formula & space group & system & functional & result \\
\hline
Sr2YAgSe4 & P2/m, no. 10 & neutral native selenium interstitial (Se_{i}), 32-atom cell & r²SCAN & maximum atomic displacement in the host lattice 1.962 Å \\
alpha-cristobalite silica & P41212, no. 92 & (001) facet, 7.0 Å film & HSE & mean nearest-neighbour (NN) spacing 1.570 Å; separation of the film's two opposite outermost atomic planes 6.223 Å; minimum interatomic distance 1.508 Å \\
Ir4CuAl5 & P4/mmm & (110) surface, 8.4 Å film & vdW-DF-C09 & electronic DOS in a window of about ±0.2 eV centered on the Fermi energy 0.399 states/eV per atom \\
CaPb4S5 & I4/m, no. 87 & neutral lead vacancy defect (Vac_{Pb}), 30-atom cell, from the pure elements & PET-OMat-S (machine-learned potential) & E_f 2.19 eV \\